Computed values

hexagonal C2 Mo1 Sc1 (No. 194) by DFT (r2SCAN) → interband ε_2 at 3 eV 11, interband ε_2 at 5 eV 15
tetragonal ordered Hf1.5Zr0.5Rh (No. 99) by DFT (r2SCAN) → free-carrier plasma frequency 4.01 eV, RMS Fermi velocity 4.10 ×10⁵ m/s, resistivity–mean free path product (ρλ) 13.5 ×10⁻¹⁶ Ω m², lowest plasma frequency ω_p 3.50 eV, maximum plasma frequency 4.24 eV, ρλ along the most favorable axis 12.1 ×10⁻¹⁶ Ω m²
KGdSiTe4 (P21) by r²SCAN+rVV10 → valence band effective density of states N_v at room temperature 6.5e+19 per cm³, splitting between the top valence band and the next same-spin band 0.01 eV, separation of the valence-band edges of the two spin channels 0.02 eV
triclinic C12H9ClN4OS (No. 2) by r²SCAN+rVV10 → bulk elastic modulus 14 GPa